Within PBEsol, the band of the antisymmetric C-H stretch of CH3 bonded to N (one mode per cell) at the reacting site after the step SiMe3(NMe2) → SiMe3* + NMe2* on bare α-Al2O3(0001) (1.4 nm² cell) (remark: not checked against measurements; the product may have lower forms; rough, from few k-points) is found to have a per-cell infrared absorption intensity summed over x and y in the surface plane of 29 km/mol. Within rev-vdW-DF2, the band of the bend of SiH bonded to three Si (mixed with the symmetric Si-C stretch of CH3 bonded to Si; 9 modes per cell) at the reacting site after the step Si-H* + SiMe3(NMe2) → Si-SiMe3* + HNMe2 on hydrogen-terminated silicon (111) with one hydrogen atom on every surface atom (1.2 nm² cell) (remark: not checked against measurements; the product may have lower forms) is found to have a per-cell infrared absorption intensity for light polarized normal to the surface of 5.4 km/mol.